MACE-MPA-0+D3(BJ) (machine-learned potential) run on CdScInO4 (space group No. 74) finished: isotropic shear modulus μ (Hill approximation) = 46.12 GPa, E_VRH = 124.4 GPa, Γ-point frequency of the computational cell's topmost phonon branch = 596.5 cm^-1, CdIn2O4–CdSc2O4 mixing energy (Fd-3m endmembers as reference) = 22.30 meV per atom, ν_VRH = 0.349, vL (polycrystal) = 5.833 km s⁻¹
PET-OMAD-S (machine-learned potential) run on ordered InP0.25Sb0.75 (space group No. 38) finished: lowest zone-center optical phonon frequency (negative if imaginary) = 31.31 cm^-1, directionally averaged lattice thermal conductivity κL at room temperature = 6.524 W/(m K), isotopically pure lattice thermal conductivity κ_pure at room temperature, averaged over x, y and z = 6.548 W/(m K)
PET-MAD-S 1.6 (machine-learned potential) run on RbSc2Cl7 (space group Cmmm) finished: bulk modulus B0 = 40 GPa
PBEsol run on Lu2BiAsO8 (space group C2) finished: Debye characteristic temperature from elastic data = 323.6 K
SevenNet-l3i5+D3(BJ) (machine-learned potential) run on InAlTe3 (space group No. 36) (remark: without LO-TO splitting) finished: ω_max(Γ) = 327 cm^-1
r2SCAN run on Ge3C (space group No. 156), -2.4% isotropic strain within the (10-10) plane finished: electronic DOS in a window of about ±0.2 eV centered on the Fermi energy = 0.144 states/eV per atom, ħω_p (directional average) = 2.528 eV, strain energy per atom = 14.78 meV per atom, mean in-plane stress (negative in compression) = -5.917 GPa, average band velocity magnitude at EF = 4.273 10⁵ m/s
mBEEF run on TiSi3C4 (space group No. 115) (remark: doubtful) finished: average electron effective mass = 0.38 m_e
HSE06 run on SrMg2Sn2 (space group No. 139) finished: electronic DOS in a window of about ±0.2 eV centered on the Fermi energy = 0.367 states/eV per atom, isotropic shear modulus μ (Hill approximation) = 3.84 GPa, E_VRH = 11.07 GPa, C11 = 36.74 GPa, C12 = 24.18 GPa, C13 = 34.89 GPa
r2SCAN run on KCuCl2 (space group No. 122) finished: lowest zone-center optical phonon frequency (negative if imaginary) = 46.80 cm^-1, average high-frequency dielectric constant = 3.133, directionally averaged long-wavelength refractive index = 1.770
r2SCAN run on Al2WO6 (space group No. 162), -3.6% biaxial (0001) strain at constant perpendicular cell length finished: strain energy per atom = 51.99 meV per atom, mean in-plane stress (negative in compression) = -26.91 GPa
optB88-vdW run on CsPbIrH6 (space group No. 156) finished: atomic volume = 15.6 Å³ per atom
LDA+SOC run on ZnIr2Sn2 (space group P-3m1) (remark: doubtful: it includes the strain energy of another functional's geometry) finished: formation energy per atom = -0.20 eV per atom
PBEsol run on Ag7In (space group No. 225) finished: lowest zone-center optical phonon frequency (negative if imaginary) = 69.94 cm^-1, electron-phonon coupling strength λ = 0.184, electron MFP at room temperature = 29.47 nm
DD-RSH-CAM run on RbNaZn2P2 (space group No. 99) finished: calculated lowest direct band-gap energy E_dir = 1.489 eV
PBEsol run on LaHfNbO6 (space group No. 163) finished: calculated lowest direct band-gap energy E_dir = 3.826 eV
HSE12 run on Fe3GaPb2 (space group P6/mmm) finished: atomic volume = 20.0 Å³ per atom